HSE03+SOC gives PdO₂F in C222₁, #20 a density of states within about 0.2 eV of the Fermi energy of 0.463 states/eV per atom.
rVV10+SOC predicts that CePtSi in I41md (at 1.5 GPa) has a density of states within about 0.2 eV of the Fermi energy of 2.141 states/eV per atom.
r2SCAN gives Rh₃Zn in Imm2, #44 a density of states within about 0.2 eV of the Fermi energy of 0.672 states/eV per atom and a Fermi velocity averaged over the Fermi surface of 4.355 10⁵ m/s.
MS-B86bl predicts that Au₂SnP₂ in P-3m1, #164 has a density of states within about 0.2 eV of the Fermi energy of 0.450 states/eV per atom.
MS-PBEl gives Pt3Ge in P63/mmc a density of states within about 0.2 eV of the Fermi energy of 0.737 states/eV per atom.
HSE06 gives AuAlOSe in P4/nmm a density of states within about 0.2 eV of the Fermi energy of 0.094 states/eV per atom.
PBEsol gives MoAs₂ in Cmc2₁, #36 a density of states within about 0.2 eV of the Fermi energy of 0.200 states/eV per atom.
vdW-DF-cx gives LaTaSbO6 in P312 a density of states within about 0.2 eV of the Fermi energy of 0.485 states/eV per atom.
r2SCAN predicts that VFe₃ in I4/mmm, #139 (in the unit cell of VPt₃) (remark: doubtful) has a density of states within about 0.2 eV of the Fermi energy of 1.163 states/eV per atom, a Fermi velocity averaged over the Fermi surface of 2.447 10⁵ m/s, a spin polarisation near the Fermi level of -54.59 %, a second-order elastic constant C11 of -92.55 GPa, a second-order elastic constant C12 of 90.96 GPa and a second-order elastic constant C13 of 104.0 GPa.
vdW-DF2 gives HfZr3N4 in C2/m (+0.75% uniaxial strain along [100]) a density of states within about 0.2 eV of the Fermi energy of 0.356 states/eV per atom, a strain energy of 0.598 meV/atom and a uniaxial stress σ (positive in tension) of 2.094 GPa.
r2SCAN gives CaY₂GaO in P4/mmm, #123 a density of states within about 0.2 eV of the Fermi energy of 0.387 states/eV per atom.
rVV10 gives Pt₂ZnGe₂ in P-3m1, #164 a density of states within about 0.2 eV of the Fermi energy of 0.431 states/eV per atom.
r2SCAN predicts that Ni₄Cd₃Al in I4/mmm, #139 has a density of states within about 0.2 eV of the Fermi energy of 0.573 states/eV per atom.
WC gives Y₃C in R-3m, #166 a density of states within about 0.2 eV of the Fermi energy of 1.147 states/eV per atom and a Fermi velocity averaged over the Fermi surface of 1.838 10⁵ m/s.
r2SCAN predicts that BaGe₂ in P6/mmm, #191 has a density of states within about 0.2 eV of the Fermi energy of 0.480 states/eV per atom, a second-order elastic constant C11 of 53.74 GPa, a second-order elastic constant C12 of 54.59 GPa, a second-order elastic constant C13 of 22.67 GPa, a second-order elastic constant C33 of 75.32 GPa and a second-order elastic constant C44 of 32.85 GPa.
optB88-vdW predicts that BaSrRhGe in R3m, #160 ((0001)-plane biaxial strain: -2%) has a density of states within about 0.2 eV of the Fermi energy of 0.986 states/eV per atom.
HISS predicts that Dy₃Ag₃Si₂Ge in P-62m, #189 has a density of states within about 0.2 eV of the Fermi energy of 0.098 states/eV per atom, a spin polarisation near the Fermi level of 9.03 % and a largest on-site spin moment of 5.046 μ_B.
vdW-DF-cx gives Co₃Ni₂ in P4/mmm, #123 a density of states within about 0.2 eV of the Fermi energy of 1.155 states/eV per atom, a spin polarisation near the Fermi level of -72.96 % and a largest on-site spin moment of 1.667 μ_B.
WC predicts that LiMgPtAs in F-43m, #216 has a density of states within about 0.2 eV of the Fermi energy of 0.149 states/eV per atom.
BLYP predicts that BaPtGe₂ in R-3m, #166 (in the unit cell of BaNiGe₂) has a density of states within about 0.2 eV of the Fermi energy of 0.433 states/eV per atom and a Fermi velocity averaged over the Fermi surface of 6.065 10⁵ m/s.
As measured, Mn2N (orthorhombic, Pbcn) has an ordered moment of 1.6 μB (for Mn, 120 K). LDA (VWN) gives Mn₂N in P-31m, #162 a density of states within about 0.2 eV of the Fermi energy of 0.884 states/eV per atom, a spin polarisation near the Fermi level of 9.59 % and a largest on-site spin moment of 1.913 μ_B.
r2SCAN predicts that LuV₂O₆ in C2/m, #12 has a density of states within about 0.2 eV of the Fermi energy of 0.475 states/eV per atom, a spin polarisation near the Fermi level of 100 % and a largest on-site spin moment of 0.543 μ_B.
r²SCAN+rVV10 gives NiTa2Se6 in C2/m (at 2 GPa) a density of states within about 0.2 eV of the Fermi energy of 0.163 states/eV per atom.
SCAN predicts that Pb₃Bi₄ in P-43m, #215 (at a pressure of 2 GPa) has a density of states within about 0.2 eV of the Fermi energy of 0.330 states/eV per atom.